Calculations on Li2CO3 [Cmc21] with r2SCAN0 yield a magnetic moment of 0.00 μB/atom.

With HSE06, we obtain for AuCs3C4 [Pmmm] a magnetic moment of 0.00 μB/atom.

Calculations on diniobium nitride [P-3m1] with r2SCAN yield a magnetic moment of 0.00 μB/atom.

With HSEsol, we obtain for CuLiS [Ibam] a magnetic moment of 0.00 μB/atom.

With r2SCAN, we obtain for BiRbClF6 [Cm] a magnetic moment of 0.00 μB/atom.

With r2SCANh, we obtain for PbScLi [F-43m] a magnetic moment of 0.00 μB/atom.

Calculations on CrKCl3 [P21/c] with r2SCAN+U+rVV10 yield a magnetic moment of 0.00 μB/atom.

Calculations on MnNdGe [Pnma] with r2SCAN (remark: 4f moments left out) yield a magnetic moment of 0.00 μB/atom.

Calculations on Al2NiTh [Pmma] with PBEsol yield a magnetic moment of 0.00 μB/atom.

With r2SCAN, we obtain for rock-salt vanadium mononitride a magnetic moment of 0.00 μB/atom.

Calculations on VCaSiO5 [P21/c] with r2SCAN yield a magnetic moment of 0.00 μB/atom.

Calculations on BeNi2Re2Si [Cmcm] with r2SCAN yield a magnetic moment of 0.00 μB/atom.

With r2SCAN+D3, we obtain for zinc-blende cuprous bromide a magnetic moment of 0.00 μB/atom.

With r2SCAN, we obtain for 1T-tantalum carbosulfide [P-3m1] a magnetic moment of 0.00 μB/atom.

With r2SCAN, we obtain for zircon erbium orthovanadate (remark: 4f moments left out) a magnetic moment of 0.00 μB/atom.

With rev-vdW-DF2, we obtain for Mg2ZrBr6 [P3m1] a magnetic moment of 0.00 μB/atom.

Calculations on AgCs2F6 [I4/mmm] with r2SCAN+rVV10 (remark: the magnetic order is undecided) yield a magnetic moment of 0.00 μB/atom.

Calculations on V2TiO7 [C2] with r2SCAN yield a magnetic moment of 0.00 μB/atom.

Calculations on RuMg [Pm-3m] with PBE yield a magnetic moment of 0.00 μB/atom.

Calculations on Ag13Mg7 [P2/m] with r2SCAN yield a magnetic moment of 0.00 μB/atom.

With r2SCAN, we obtain for PdNi [P4/nmm] a magnetic moment of 0.52 μB/atom.

Calculations on NiPt5Be [P4/mmm] with r2SCAN yield a magnetic moment of 0.00 μB/atom.

With HSE06, we obtain for Lu7Sc5O18 [Pm] a magnetic moment of 0.00 μB/atom.

With r2SCAN+rVV10, we obtain for SrBa2I5Br [Pm] a magnetic moment of 0.00 μB/atom.